Calculated properties

Experiment gives Fe (α (bcc), Im-3m) a mean surface energy of 2.2 J/m². At the EAM (force field) level, Fe (0001) (space group R3̄m) (13.5 Å thick film) shows a surface energy σ of 1.42 J m-2.
According to DFT-PBEsol, a neutral vacant yttrium site in Pd₆FeY (space group P4/mmm) (32-site supercell) has a near-Fermi-level density of states (DOS, window half-width ≈ 0.4 eV) of 0.867 states/eV per atom, a DOS spin polarization near EF of -15.80 %, a net μ_spin per cell of 16.99 μ_B and a maximum atom-resolved spin moment of 3.367 μ_B.
According to r2SCAN+rVV10, ZrHf₃CN₂ (space group R3m) has a near-Fermi-level density of states (DOS, window half-width ≈ 0.4 eV) of 0.455 states/eV per atom.
According to optB88-vdW, Zr₂Sc₂O₇ (010) (space group C2/m) (13.3 Å thick film) has a surface energy σ of 1.24 J m-2.
At the DFT (r2SCAN) level, Au2In (space group Cmc21) shows a near-Fermi-level density of states (DOS, window half-width ≈ 0.4 eV) of 0.293 states/eV per atom.
At the DFT (r2SCAN) level, RbScF2Cl2 (space group P4/mmm) shows a Hill shear modulus of 24.43 GPa, an E_Hill of 62.17 GPa, a c11 of 133.1 GPa, a c12 of 13.95 GPa, a c13 of 16.48 GPa and a c33 of 67.98 GPa.
At the SCAN+rVV10 level, the (110) surface of ScRh4 (space group I4/m) (8.6 Å film) shows an electron work function of 4.84 eV.
According to HSE03, Mg₂Ba₃ (space group P4/mmm) has a near-Fermi-level density of states (DOS, window half-width ≈ 0.2 eV) of 0.913 states/eV per atom.
At the DFT-PBEsol level, Sc₃AsS₂ (101̄0) (space group P3̄m1) (6.4 Å thick film) shows a near-Fermi-level density of states (DOS, window half-width ≈ 0.2 eV) of 0.573 states/eV per atom.
According to rev-vdW-DF2, neutral carbon on the germanium site (site 2 of 5) in Sn₃Si₅C₃Ge₅ (space group Pm) (32-site supercell) has a near-Fermi-level density of states (DOS, window half-width ≈ 0.4 eV) of 0.103 states/eV per atom.
According to hybrid DFT (HSE06), a (101̄1) slab of PtRh (~9 Å slab cut parallel to {533} of the cubic parent structure, with Ni occupying the outermost Pt sites) has a calculated VBM–CBM gap of 0.00 eV.
At the DFT-PBEsol level, a neutral Cu-on-Mg antisite in MgAu3Cu (space group C2/c) (30-atom cell, from the pure elements) shows a formation enthalpy of 1.28 eV.
At the DFT (r2SCAN) level, a neutral tin self-interstitial in Sn₂Zn₂La₃ (space group Immm) (35-site supercell) shows a maximum atomic displacement in the host lattice of 3.857 Å.
At the SevenNet-0 (machine-learned potential) level, substitutional zinc on the thallium site (next to 3 F and 3 O) in Tl₃TeO₃F₃ (space group R3) (1-in-9 replacement) shows a substitution energy E_sub of -0.10 eV.
At the HSE12s level, Cu₆TiY (space group Pmm2) shows a calculated VBM–CBM gap of 0.00 eV.
According to r2SCAN+rVV10, V₈N (100) (space group P4₂/mnm) (4.3 Å thick film) has a calculated VBM–CBM gap of 0.00 eV.
At the DFT (r2SCAN) level, Ti2B (space group C2/m) shows a density ρ of 4.540 g cm⁻³, an average nearest-neighbor distance of 2.161 Å, a lattice parameter a of 11.52 Å, a length of lattice vector b of 3.030 Å, a c-axis lattice parameter of 4.553 Å and a lattice angle β of the conventional cell of 101.1 deg.
According to r2SCAN+D3(BJ), substitutional fluorine on the oxygen site (2-fold site) in MoMgO₄ (space group C2/c) (1-in-24 replacement) has a lattice parameter a of 6.271 Å, a length of lattice vector b of 12.00 Å, a c-axis lattice parameter of 4.847 Å and a per-atom volume change ΔV/V0 of 0.043 %.
At the r2SCAN+SOC level, IrW (110) (space group P4/mmm) (5.8 Å thick film) shows an electron work function of 4.81 eV.
At the DFT (r2SCAN) level, Ni₃Mn (100) (space group I4/mmm) (7.0 Å thick film) (remark: not the ground state) shows a near-Fermi-level density of states (DOS, window half-width ≈ 0.2 eV) of 0.760 states/eV per atom, a DOS spin polarization near EF of -47.78 % and a maximum atom-resolved spin moment of 4.025 μ_B.
At the DFT (LDA) level, Ru₂BaO₈ (110) (space group C2/m) (9.4 Å thick film) shows a near-Fermi-level density of states (DOS, window half-width ≈ 0.2 eV) of 0.847 states/eV per atom, a DOS spin polarization near EF of 54.14 % and a maximum atom-resolved spin moment of 0.523 μ_B.
At the r2SCAN+rVV10 level, Ag₃IrY₄ (110) (space group P4/mmm) (9.9 Å thick film) shows a near-Fermi-level density of states (DOS, window half-width ≈ 0.2 eV) of 0.717 states/eV per atom.
At the r2SCAN+SOC level, substitutional indium on the gallium site (13-fold site) in Ga₄Pd₂PtBa (space group R3̄m) (1-in-16 replacement) shows a near-Fermi-level density of states (DOS, window half-width ≈ 0.4 eV) of 0.354 states/eV per atom.
According to hybrid DFT (HSE06), Ni₅O₈ (space group C2/m) (remark: not the ground state) has a calculated VBM–CBM gap of 1.96 eV.
At the DFT-PBEsol level, Sn₂NiMg (space group Cmmm) shows a polycrystalline shear wave velocity of 2.412 km/s and an elastic Debye temperature θD of 290.7 K.
According to HISS, NbTa₂Cr₃C₆ (space group P3m1) has a maximum atom-resolved spin moment of 2.444 μ_B.
At the TM level, In₂Au₈Ge (space group Immm) shows a near-Fermi-level density of states (DOS, window half-width ≈ 0.4 eV) of 0.329 states/eV per atom.
At the HISS level, SnGaMg₄ (101) (space group P4/mmm) (11.4 Å thick film) shows a calculated VBM–CBM gap of 0.00 eV.
At the GLLB-SC level, HfSHBr (space group R3m) shows a calculated VBM–CBM gap of 3.64 eV.
According to DFT-PBEsol, MoTaHf₂Si₂ (space group Pmn2₁) has an elastic Debye temperature θD of 411.4 K.
At the DFT-PBEsol level, a neutral vacant cobalt site (next to 12 Co) in Co₃Fe (space group R3̄m) (36-site supercell) shows an average nearest-neighbor outward relaxation at the defect site of -0.023 Å and a maximum atomic displacement in the host lattice of 0.043 Å.
At the rev-vdW-DF2 level, Sb substituting for Os in RuOsTe4 (space group P2/m) (1 in 4) shows a calculated HOMO-LUMO gap of 0.000 eV.